First-principles data

crystal; case; functional; remark; C_Q(¹¹⁵In) [MHz]
amorphous InGaZnO4 (cooled at 270 K/ps); "In atom (bonded to 5 O; to 6 O without the defect; 2.54 Å from the defect) at an O vacancy (charge +2; the missing O was bonded to 1 In, 1 Ga and 1 Zn; nearest metals Zn at 2.1 Å, In at 2.5 Å, Ga at 3.0 Å, Ga at 3.1 Å and Ga at 3.5 Å)"; HSE06 on r2SCAN geometries; "such values missed their lab check, which had only other elements; a learned potential made the glass"; 316